According to PBE+D3(BJ), WMoO4 (#187) (uniaxially strained by -1% along [1-100]) has a calculated band gap of 0.5 eV.